With PBEsol+DMFT, we obtain for tetragonal Fe3GaZn2 in P4/mmm a long-time d-shell moment in the paramagnet (maximum over sites) of 1.836 μ_B, a maximum equal-time d-shell moment of 2.270 μ_B and a quasiparticle mass renormalization of 3.907.